DFT results

Sr2Cu2In2Se3S3 (Cm) was studied in HSE (remark: doubtful: it includes the strain energy of another functional's geometry), where its energy of mixing from SrCuInS3 and SrCuInSe3 in the Cmcm structure equals 4.698 meV/atom.